Ge(110), with one H on each top Ge atom, etch step (*Ge)(*GeH)2GeH + H2O(g) + NH3(g) → (*Ge)(*GeH)2Ge(OH) + H2(g) + NH3(g) (H2O replacing H, with NH3 as the proton's relay), 1.36 nm² cell by transition-state theory on HSE06-D3(BJ)//r²SCAN+rVV10 with a ωB97M-V cluster correction (remark: r2SCAN+rVV10 missed its lab check on barriers) → log10 of the forward rate constant (s⁻¹) at 25 °C, starting from the adsorbed reactant -19.4, log10 of the forward rate constant (s⁻¹) at 250 °C, starting from the adsorbed reactant -6.9, log10 of the forward rate constant (s⁻¹) at 600 °C, starting from the adsorbed reactant -0.3
Cl-covered Si(001)-2×1 with rebonded SB steps, reaction SiCl2(g) + Cl* → SiCl3* (insertion in a surface bond) at a surface Si atom that is rebonded to a step, 4.73 nm² cell by transition-state theory on rev-vdW-DF2//r²SCAN+rVV10 (remark: not checked against measurements) → base-10 logarithm of the rate constant (s⁻¹) at 800 °C, with the adsorbed state as the initial state 10.1, base-10 logarithm of the rate constant (s⁻¹) at 1000 °C, with the adsorbed state as the initial state 10.6
otherwise H-covered Si(001) with a (2×1) reconstruction, reaction SiH2CH3* → SiH* + CH4(g) (elimination from an adsorbed fragment; the group's CH3 leaves with one of its own H atoms) at the two atoms of one dimer (Ge-SiH2CH3 and Ge-H), 2.36 nm² cell by transition-state theory on ωB97M-V//r²SCAN+rVV10 with a CCSD(T) cluster correction (remark: not checked against measurements) → log₁₀ of the first-order rate constant for barrier crossing at 400 °C, in s⁻¹ -8.4, log₁₀ of the first-order rate constant for barrier crossing at 600 °C, in s⁻¹ -3.4, log₁₀ of the first-order rate constant for barrier crossing at 800 °C, in s⁻¹ -0.3, log₁₀ of the first-order rate constant for barrier crossing at 1000 °C, in s⁻¹ 1.8
otherwise H-covered Si(001) with a (2×1) reconstruction, reaction SiH2Cl2(g) → SiH2Cl* + Cl* (dissociative adsorption; SiH2Cl goes to the As atom and Cl to the Si atom) at the two atoms of one dimer (bare Si and bare As), 2.36 nm² cell by transition-state theory on rev-vdW-DF2//r²SCAN+rVV10 (remark: r2SCAN+rVV10 missed its lab check on barriers; a barrierless path may exist; a lower path may exist) → base-10 logarithm of the rate constant (s⁻¹) at 800 °C, with the adsorbed state as the initial state 9.0
clean GaN(10-10), with one In atom in the nearest like top site that isn't bonded to the site, reaction NH3(g) → NH2* + H* (dissociative adsorption; NH2 goes to the Ga atom and H to the N atom) at two bonded surface atoms (bare Ga and bare N), 1.32 nm² cell by transition-state theory on HSE06-D3(BJ)//r²SCAN+rVV10 (remark: r2SCAN+rVV10 missed its lab check on barriers; the adsorbed state is at another site) → base-10 logarithm of the rate constant (s⁻¹) at 700 °C, with the adsorbed state as the initial state 9.1, base-10 logarithm of the rate constant (s⁻¹) at 900 °C, with the adsorbed state as the initial state 9.8, base-10 logarithm of the rate constant (s⁻¹) at 1100 °C, with the adsorbed state as the initial state 10.4
clean (101) surface of anatase TiO<sub>2</sub>, etch step *OH + *OH → *O + H2O(g) (H2O forming from OH and a neighbouring OH; once the site has reacted with 2 HF), 1.16 nm² cell by transition-state theory on HSE06-D3(BJ)//r²SCAN+rVV10 (remark: not checked against measurements; the initial surface may have a lower form; the products lie above the transition state) → log10 of the barrier-crossing rate constant in s⁻¹ at 25 °C 1.3, log10 of the barrier-crossing rate constant in s⁻¹ at 250 °C 5.9, log10 of the barrier-crossing rate constant in s⁻¹ at 600 °C 8.3
α-cristobalite SiO2(101) with 4.9 single silanols per nm², reaction O-Mo(NtBu)2(NMe2)* → O-Mo(NtBu)(NMe2)(NH)* + Me2C=CH2 (alkene elimination; following O-H* + Mo(NtBu)2(NMe2)2 → O-Mo(NtBu)2(NMe2)* + HNMe2; the grafted Mo is bonded to one O of the surface), 1.63 nm² cell by transition-state theory on r²SCAN+rVV10 (remark: not checked against measurements; a lower path may exist) → log₁₀ of the first-order rate constant for crossing the barrier from an intermediate, in s⁻¹, at 100 °C -13.3, log₁₀ of the first-order rate constant for crossing the barrier from an intermediate, in s⁻¹, at 200 °C -7.5, log₁₀ of the first-order rate constant for crossing the barrier from an intermediate, in s⁻¹, at 300 °C -3.8, log₁₀ of the first-order rate constant for crossing the barrier from an intermediate, in s⁻¹, at 400 °C -1.1
otherwise H-covered 4H-SiC(000-1), reaction CH3* + H* → CH2* + H2(g) (elimination from an adsorbed fragment; the group's H leaves with the other site's H) at two neighbouring top atoms (C-CH3 and C-H), 0.98 nm² cell by transition-state theory on HSE06-D3(BJ)//r²SCAN+rVV10 (remark: not checked against measurements) → base-10 logarithm of the rate constant in s⁻¹ for crossing the activation barrier at 1100 °C 0.3, base-10 logarithm of the rate constant in s⁻¹ for crossing the activation barrier at 1350 °C 2.7, base-10 logarithm of the rate constant in s⁻¹ for crossing the activation barrier at 1600 °C 4.5
Si(001)-(2×1) with spectator H adatoms and a single P atom in the closest equivalent top-layer site without a direct bond to the reaction site, reaction Si2H6(g) → SiH3* + SiH3* (dissociative adsorption) at the two atoms of one dimer (bare Si and bare Si), no H on P, 2.36 nm² cell by transition-state theory on HSE06-D3(BJ)//r²SCAN+rVV10 (remark: r2SCAN+rVV10 missed its lab check on barriers) → base-10 logarithm of the rate constant (s⁻¹) at 800 °C, with the adsorbed state as the initial state 10.2, base-10 logarithm of the rate constant (s⁻¹) at 1000 °C, with the adsorbed state as the initial state 10.6
clean Si(001)-2x1, reaction AsH3(g) → AsH2* + H* (dissociative adsorption; AsH2 goes to the Ga atom and H to the Si atom) at the two atoms of one dimer (bare Si and bare Ga), 2.36 nm² cell by transition-state theory on RPBE//r²SCAN+rVV10 (remark: r2SCAN+rVV10 missed its lab check on barriers; a lower path may exist; the adsorbed state is at another site) → base-10 logarithm of the rate constant (s⁻¹) at 400 °C, with the adsorbed state as the initial state 7.6, base-10 logarithm of the rate constant (s⁻¹) at 600 °C, with the adsorbed state as the initial state 8.9, base-10 logarithm of the rate constant (s⁻¹) at 800 °C, with the adsorbed state as the initial state 9.7
otherwise clean Ge(001)-2×1 with one B atom as the first atom's dimer partner, reaction H* + H* → H2(g) (recombinative desorption) at neighbouring atoms of two dimers in one row (Ge-H and Ge-H), 2.56 nm² cell by transition-state theory on r²SCAN+rVV10 (remark: this method missed its lab check on barriers) → log₁₀ of the first-order rate constant for barrier crossing at 300 °C, in s⁻¹ 0.2, log₁₀ of the first-order rate constant for barrier crossing at 400 °C, in s⁻¹ 2.1, log₁₀ of the first-order rate constant for barrier crossing at 500 °C, in s⁻¹ 3.6
hydroxylated α-Al2O3(0001), with 15.3 bridging OH per nm², reaction O-H* + MoOCl4 → O-MoOCl3* + HCl (first ligand exchange), 1.37 nm² cell by transition-state theory on HSE06-D3(BJ)//r²SCAN+rVV10 (remark: r2SCAN+rVV10 missed its lab check on barriers; a lower path may exist; the products lie above the transition state) → log₁₀ of the first-order rate constant for crossing the barrier from an intermediate, in s⁻¹, at 100 °C 7.3, log₁₀ of the first-order rate constant for crossing the barrier from an intermediate, in s⁻¹, at 200 °C 8.5, log₁₀ of the first-order rate constant for crossing the barrier from an intermediate, in s⁻¹, at 300 °C 9.3, log₁₀ of the first-order rate constant for crossing the barrier from an intermediate, in s⁻¹, at 400 °C 9.9
otherwise clean GaN(10-10) under +3.0% in-plane strain, reaction CH3* + H* → CH4(g) (recombinative desorption) at two bonded surface atoms (Ga-CH3 and N-H), 1.40 nm² cell by transition-state theory on ωB97M-V//r²SCAN+rVV10 (remark: r2SCAN+rVV10 missed its lab check on barriers) → log₁₀ of the first-order rate constant for barrier crossing at 700 °C, in s⁻¹ 0.7, log₁₀ of the first-order rate constant for barrier crossing at 900 °C, in s⁻¹ 2.8, log₁₀ of the first-order rate constant for barrier crossing at 1100 °C, in s⁻¹ 4.4
clean Si(001)-(2×1) with one Sn substituted at the closest like top-layer site that is not bonded to the reaction site, reaction Si2H6(g) → Si2H5* + H* (dissociative adsorption) at the two atoms of one dimer (bare Si and bare Si), 2.36 nm² cell by transition-state theory on r²SCAN+rVV10 (remark: this method missed its lab check on barriers) → base-10 logarithm of the rate constant (s⁻¹) at 800 °C, with the adsorbed state as the initial state 10.6, base-10 logarithm of the rate constant (s⁻¹) at 1000 °C, with the adsorbed state as the initial state 10.8
Ir(111) with 3.9 O per nm² on its terrace, etch step *IrO + *O → IrO2(g) (the Ir is an adatom, and takes O from the terrace), 1.02 nm² cell by transition-state theory on RPBE//r²SCAN+rVV10 (remark: not checked against measurements; a higher saddle may lie on the way; the products lie above the transition state) → log10 of the barrier-crossing rate constant in s⁻¹ at 25 °C 0.9, log10 of the barrier-crossing rate constant in s⁻¹ at 250 °C 6.1, log10 of the barrier-crossing rate constant in s⁻¹ at 600 °C 8.9
AlN(10-10) passivated with NH<sub>2</sub> on Al and H on N, one on each top-layer atom, reaction N-AlMe2* + NH3 → N-AlMe(NH2)* + CH4 (co-reactant's ligand exchange; following N-H* + AlMe3 → N-AlMe2* + CH4; the grafted Al is bonded to one N and one NH2 of the surface), 0.93 nm² cell by transition-state theory on rev-vdW-DF2//r²SCAN+rVV10 (remark: r2SCAN+rVV10 missed its lab check on barriers; a higher saddle may lie on the way) → base-10 logarithm of the rate constant (s⁻¹) at 300 °C, with the adsorbed state as the initial state 0.3, base-10 logarithm of the rate constant (s⁻¹) at 400 °C, with the adsorbed state as the initial state 2.2
clean 2×1 surface of pseudomorphic Si<sub>0.75</sub>Ge<sub>0.25</sub>(001) with the Si in-plane lattice parameter (in-plane strain −1.0%), reaction P (adatom) + Si (top layer) → P (top layer) + Si (adatom) (an adatom's exchange into the top layer), 2.36 nm² cell by transition-state theory on r²SCAN+rVV10 (remark: not checked against measurements; one random arrangement of the alloy) → log₁₀ of the first-order rate constant for barrier crossing at 400 °C, in s⁻¹ 4.4, log₁₀ of the first-order rate constant for barrier crossing at 600 °C, in s⁻¹ 6.5, log₁₀ of the first-order rate constant for barrier crossing at 800 °C, in s⁻¹ 7.8, log₁₀ of the first-order rate constant for barrier crossing at 1000 °C, in s⁻¹ 8.7
hydroxylated monoclinic HfO2(-111), with 2.3 terminal OH and 2.3 bridging OH per nm², reaction O-H* + O-HfBr3* → (O)2HfBr2* + HBr (later ligand exchange; following O-H* + HfBr4 → O-HfBr3* + HBr; the grafted Hf is bonded to two O and one OH of the surface), 1.31 nm² cell by transition-state theory on HSE06-D3(BJ)//r²SCAN+rVV10 (remark: r2SCAN+rVV10 missed its lab check on barriers; a lower path may exist; other bonds change too; the products lie above the transition state; the saddle may be that of another motion) → log₁₀ of the first-order rate constant for barrier crossing at 100 °C, in s⁻¹ -13.1, log₁₀ of the first-order rate constant for barrier crossing at 200 °C, in s⁻¹ -7.5, log₁₀ of the first-order rate constant for barrier crossing at 300 °C, in s⁻¹ -3.8, log₁₀ of the first-order rate constant for barrier crossing at 400 °C, in s⁻¹ -1.3
beta-Si<sub>3</sub>N<sub>4</sub> (0001) surface, 6.0 NH<sub>2</sub>/nm² + 6.0 NH/nm², reaction N-H* + N-Si(SiCl3)Cl2* → (N)2Si(SiCl3)Cl* + HCl (later ligand exchange; following N-H* + Si2Cl6 → N-Si(SiCl3)Cl2* + HCl; the grafted Si is bonded to one NH of the surface; SiCl3 = trichlorosilyl), 1.50 nm² cell by transition-state theory on rev-vdW-DF2//r²SCAN+rVV10 (remark: r2SCAN+rVV10 missed its lab check on barriers; may be largely strain; the products lie above the transition state; the saddle may be that of another motion) → log₁₀ of the first-order rate constant for barrier crossing at 100 °C, in s⁻¹ -5.5, log₁₀ of the first-order rate constant for barrier crossing at 200 °C, in s⁻¹ -1.4, log₁₀ of the first-order rate constant for barrier crossing at 300 °C, in s⁻¹ 1.4, log₁₀ of the first-order rate constant for barrier crossing at 400 °C, in s⁻¹ 3.3
F-covered Nb(110) (7.3 F atoms per nm² on the terrace), etch step *NbF4 + *F → NbF5(g) (the Nb is an adatom, and takes F from the terrace), 1.23 nm² cell by transition-state theory on r²SCAN+rVV10 (remark: not checked against measurements; a higher saddle may lie on the way; the products lie above the transition state) → log10 of the barrier-crossing rate constant in s⁻¹ at 25 °C -0.1, log10 of the barrier-crossing rate constant in s⁻¹ at 250 °C 5.4, log10 of the barrier-crossing rate constant in s⁻¹ at 600 °C 8.4
bare Mo(110) surface, reaction ZnEt* → Zn* + Et* (further dissociation; following ZnEt2 → ZnEt* + Et*; the grafted Zn is bonded to three Mo of the surface), 1.12 nm² cell by transition-state theory on r²SCAN+rVV10 (remark: not checked against measurements) → log₁₀ of the first-order rate constant for barrier crossing at 100 °C, in s⁻¹ 9.5, log₁₀ of the first-order rate constant for barrier crossing at 200 °C, in s⁻¹ 10.0, log₁₀ of the first-order rate constant for barrier crossing at 300 °C, in s⁻¹ 10.4, log₁₀ of the first-order rate constant for barrier crossing at 400 °C, in s⁻¹ 10.7